Calculated properties

* hexagonal TaN in P-62m, Ar interstitial defect, under 1 bar of Ar, if no compound forms: RPBE on rescaled r²SCAN geometries (remark: not checked against measurements; the small cell strains the interstitial, raising its energy) log10 of the equilibrium concentration of dissolved Ar in atoms per host atom at 100 °C -188.0, log10 of the equilibrium concentration of dissolved Ar in atoms per host atom at 400 °C -107.7, log10 of the equilibrium concentration of dissolved Ar in atoms per host atom at 800 °C -70.5